| Crystal | Space group | System | Method | Remark | Result |
|---|---|---|---|---|---|
| W/o-Hf$_{0.5}$Zr$_{0.5}$O$_{2}$/W stack in short circuit ((001)-oriented Pca2_1 film, (110)-oriented metal) | - | 8 cation planes thick, ordered alloy, bcc W strained to fit the film, abrupt single-domain model, polarization counted from cubic fluorite, with 1/2 O added and 1/2 H added for each outermost cation at its top interface, polarized away from the top interface | LDA on r2SCAN+rVV10 geometries | the same calculation in HSE06 missed its lab check | n-type Schottky barrier with polarisation pointing away from the interface 1.36 eV; electron injection barrier at the electrode to which the polarization points 1.54 eV; hole barrier height for polarization directed away from the interface 2.63 eV; hole injection barrier at the electrode to which the polarization points 2.44 eV |
| Al interstitial in a-TiO$_{2}$ | - | charge state +3, averaged over cells | r2SCAN+rVV10 on r2SCAN geometries | not checked against measurements; a learned potential made the glass | activation barrier for moving 10 Å from the ground-state site 2.20 eV |
| the reaction SiH3F* → SiH3* + F* on Mo/Si-terminated tetragonal MoSi2(110) | - | - | harmonic transition-state theory on RPBE//rev-vdW-DF2 | it probably has a faster way to split | base-10 logarithm of the forward reaction rate constant in s⁻¹ at 200 °C 5.1; base-10 logarithm of the forward reaction rate constant in s⁻¹ at 300 °C 6.5; base-10 logarithm of the forward reaction rate constant in s⁻¹ at 400 °C 7.4; base-10 logarithm of the per-site reverse rate constant in s⁻¹ at 300 °C and unit coverages 9.5; log10 of the reactive sticking probability at 300 °C -3.8 |
| adsorbate-free Cu(111) surface | - | ordered monolayer of the phosphonic acid C12H11O3P (R-PO(OH)2 → RPO3H* + ½ H2, R = biphenyl-4-yl), 3.64 molecules/nm², 1 per cell | optB88-vdW on rev-vdW-DF2 geometries | not checked against measurements | average reaction energy per adsorbate (uncoated surface and gas as reference, negative = favourable) -2.33 eV |
| fcc Ir(100) with an O coverage of 4.2 atoms/nm², randomly deposited and annealed | - | sample-averaged (N = 2), 118 Å² surface area per cell | PBEsol + SOC + Boltzmann transport | the same calculation in r2SCAN missed its lab check | 1 − p, with p the Fuchs specularity parameter (0 for specular reflection) 0.699; dρ/d(1/t) per surface in the thick-film limit 5.37 μΩ cm nm |
| elementary step *SiH$_{2}$I$_{2}$ → *SiHI$_{2}$ + *H on the Ni/Si-terminated (010) facet of NiSi in the cell setting with b < a < c | - | - | rev-vdW-DF2 | - | transition-state Si–H bond length for the bond being broken 2.09 Å; modulus of the imaginary harmonic frequency of the transition structure on a rigid slab 416 cm^-1; q$_{ads}$(TS), net Bader charge -0.10 e; ZPE correction to E$_{a}$,fwd -0.05 eV |
| gaseous BCl2(OEt) | - | name: dichloro(ethoxy)borane | binary-encounter-Bethe (BEB) theory on Hartree-Fock orbitals with an ωB97M-V threshold | not checked against measurements | total cross section for ionization by electron impact at 100 eV 13.5 Å²; total cross section for ionization by electron impact at 200 eV 10.8 Å²; total cross section for ionization by electron impact at 500 eV 6.41 Å²; total cross section for ionization by electron impact at 1000 eV 3.89 Å² |
| T-phase (P4mm) BaTiO$_{3}$ (001) layer between two grounded Rh (001) contacts | - | 17 cation planes thick, ending in TiO2, fcc Rh strained to fit the film, abrupt single-domain model, at the interface that the polarization points away from | r2SCAN+rVV10 | not checked against measurements | interplanar distance from the film's interfacial cation layer to the nearest electrode plane 2.09 Å; buckling of the first electrode layer 0.00 Å; net Bader charge on the half of the electrode adjacent to the interface 0.93 e/nm²; average atoms-in-molecules (AIM) charge q(O) of the film's outermost oxygen -1.16 e; maximum protrusion of film oxygen beyond the film's outermost cations 0.05 Å |
| single-layer WS$_{2}$ with an amorphous HfO$_{2}$ overlayer | - | O atom (bonded to 3 Hf at 2.06 to 2.11 Å; 1.5 Å into the amorphous HfO2 from the interface) in a stack | HSE06 on HSE06+D3(BJ) geometries | one small model of the interface | IAO partial charge on O in the ground state -0.79 e |
| gas-phase ion-pair formation e⁻ + GeMeBr → GeBr⁺ + CH3⁻ + e⁻ | - | - | B2GP-PLYP-D3(BJ)//ωB97X-D3(BJ) | not checked against measurements | 0 K thermochemical threshold energy 9.94 eV |
| first intermediate (INT1) of the Si(GeH$_{3}$)(OH)$_{2}$-GeH$_{3}$ + NH$_{2}$O⁻ reaction in water (Si–Ge bond cleavage, cluster model of SiGe) | - | 3 further explicit waters, etchant at 1 mol/L, associative path; at this point: adduct | ωB97M-V/SMD//B3LYP-D4 | - | Wiberg bond index of the Si–Ge bond to the leaving group 0.66; IAO-derived charge of the silicon center 1.30 e; IAO atomic charge on the departing Ge atom -0.07 e |
| gaseous RhCp(PMe3) | - | name: (cyclopentadienyl)(trimethylphosphine)rhodium | binary-encounter-Bethe (BEB) theory on Hartree-Fock orbitals with an ωB97M-V threshold | not checked against measurements; Hartree-Fock's electronic state may differ from DFT's; a ground state's spin is unsure | ionization rate constant K$_{iz}$ for Maxwellian electrons at T$_{e}$ = 2 eV 2e-15 m³/s; ionization rate constant K$_{iz}$ for Maxwellian electrons at T$_{e}$ = 3 eV 1e-14 m³/s; ionization rate constant K$_{iz}$ for Maxwellian electrons at T$_{e}$ = 5 eV 5e-14 m³/s; ionization rate constant K$_{iz}$ for Maxwellian electrons at T$_{e}$ = 10 eV 2.2e-13 m³/s |
| Al at the (11-21)[1-100] symmetric tilt grain boundary in hcp Ru | - | substituting for Ru, 4.77 solute atoms per nm² | LAK + Landauer transport | the same calculation in r2SCAN missed its lab check on pure metals' clean boundaries; the solute changed the boundary's structure; may not be converged | solute-induced increase in specific grain boundary resistance 0.26 fΩ m²; RA product 0.658 fΩ m²; R̄ 50.9 %; areal Landauer conductance 0.7731 ×10¹⁵ S/m² |
| monoclinic (P21/c) Hf0.5Zr0.5O2 with Ca on 6.25% of the cation sites and Nb on 12.5% of the cation sites | - | stress-free, one quasi-random Hf13Zr13Nb4Ca2O64 cell | r²SCAN | - | ⟨ε^S⟩, static relative permittivity 20.3; smallest principal static relative permittivity, strain-clamped 16.4; second-largest principal static permittivity at constant strain 21.2; highest principal static k value at fixed strain 23.2 |
| bare C54-TiSi2(001) | - | surface Ti atom (bonded to 7 Si, and to Cl and Al of the adsorbate; level with the adsorbate-free surface's top heavy atom) beside intact adsorbed AlCl3, coverage 0.64 per nm² | RPBE ΔSCF on r2SCAN+rVV10 geometries | its lab check passed, but had no case like this; the thin slab distorts; the surface is metastable, as it has a lower form; its calibration, in a metal, may not carry over; at best metastable, as a reacted form is lower; a bond of the surface opens | Ti 2p3/2 core-level binding energy relative to E$_{F}$ (calibrated against one experimental peak) 453.98 eV |
| hydrogen transfer from adsorbed CH$_{3}$CH$_{2}$CH$_{2}$CH to the Si-terminated HfSi(210) surface (b < c < a setting) to form adsorbed CH$_{3}$CH$_{2}$CH$_{2}$C | - | - | harmonic transition-state theory on RPBE//rev-vdW-DF2 | - | base-10 logarithm of the forward reaction rate constant in s⁻¹ at 200 °C 2.5; base-10 logarithm of the forward reaction rate constant in s⁻¹ at 300 °C 4.4; base-10 logarithm of the forward reaction rate constant in s⁻¹ at 400 °C 5.8; base-10 logarithm of the per-site reverse rate constant in s⁻¹ at 300 °C and unit coverages 7.3 |
| MgCl$_{2}$ (10$\bar{1}$4) | - | reaction Mg* + 2 Cl* + 2 NMe3(g) → Mg vacancy + MgCl2(NMe3)2(g) at a top Mg atom (originally bonded to 5 Cl), 1.56 nm² surface cell | ωB97M-V//r2SCAN+rVV10 | not checked against measurements | total reaction energy per atom removed 0.72 eV |
| gaseous InCl3(PMe3)⁻ | - | doublet, anion of: trichloro(trimethylphosphine)indium | ωB97X-D3(BJ) | - | indium–chlorine distance (centre to ligand) 2.556 Å; R_In–P 2.627 Å; smallest Cl–In–Cl bond angle 117 degrees; ∠(Cl–In–Cl)_max 118 degrees; angle subtended at In by Cl and P 81 degrees |
| Si (elemental silicon) | Fd$\bar{3}$m, No. 227 | ordered alloy formed by replacing 1 out of every 16 Si atoms with Mg, F$\bar{4}$3m Si$_{15}$Mg cell, zero net charge, [111] tensile loading, transverse and shear stresses relaxed | r²SCAN | on a k-mesh that may miss the band edges | calculated band gap at 12.5% tensile strain (highest occupied to lowest unoccupied level, zero if the solute adds carriers) 0.00 eV; calculated band gap at 15% tensile strain (highest occupied to lowest unoccupied level, zero if the solute adds carriers) 0.00 eV; calculated band gap at 17.5% tensile strain (highest occupied to lowest unoccupied level, zero if the solute adds carriers) 0.00 eV; calculated band gap at 20% tensile strain (highest occupied to lowest unoccupied level, zero if the solute adds carriers) 0.00 eV |
| low-density amorphous structure of InGaZnO$_{4}$ at 4.75 grams per cubic centimetre | - | O atom (bonded to 2 In and 2 Zn; 2.56 Å from the defect) at an O vacancy holding two H (charge 0; as two H on metals; the missing O was bonded to 2 In and 1 Ga; nearest metals Ga at 1.7 Å, In at 2.0 Å, In at 2.4 Å, Ga at 3.3 Å and Zn at 3.8 Å) | r²SCAN | such values missed their lab check; a learned potential made the glass | C_Q (e²qQ/h) of ¹⁷O 3.79 MHz; EFG tensor asymmetry 0.46 |
| electron-impact dissociative attachment of IrI(CO)₃ gas forming Ir(CO)₃ and I⁻ | - | - | r2SCAN-D4//ωB97X-D3(BJ) | not checked against measurements | 0 K thermochemical threshold energy -0.09 eV |
| La$_{2}$Rh$_{7}$ | R$\bar{3}$m, No. 166 | geometry optimized at the r²SCAN level | GGA-PBEsol | - | G/A (ballistic) across (0001) 0.381 ×10¹⁵ S/m²; G/A (ballistic) across (10$\bar{1}$0) 0.600 ×10¹⁵ S/m²; G/A (ballistic) across (11$\bar{2}$0) 0.615 ×10¹⁵ S/m²; G/A (ballistic) across (10$\bar{1}$1) 0.598 ×10¹⁵ S/m² |
| hydroxylated m-ZrO$_{2}$($\bar{1}$11), bridging OH coverage 4.5 nm⁻² | - | tricarbonyl(trimethylenemethane)ruthenium adsorbed on a full inhibitor layer of aniline (bound by aniline + OH* → C6H6N* + H2O; 2.3 per nm²), 1.33 nm² supercell | r2SCAN+rVV10 | not checked against measurements | E$_{ads}$ of the molecule (negative = bound) -0.88 eV |
| monoclinic hafnium(IV) oxide | P2$_{1}$/c, No. 14 | Si replacing Hf (Si$_{\mathrm{Hf}}$), BTE-RTA, T = 300 K, q = -2, n$_{def}$ = 1e20 cm⁻³, carrier-phonon scattering not included | PBEsol (partly with r2SCAN force constants) + T-matrix and Boltzmann transport | the same calculation in r2SCAN missed its lab check on dopants that give free carriers; the defect's scattering is probably a little low; the host's anharmonic force constants fit less well than usual | vibrational frequency below which modes carry 50% of the phonon heat flux 2.1 THz; phonon mean free path ℓ at which the normalised accumulated κ is 50% 38 nm |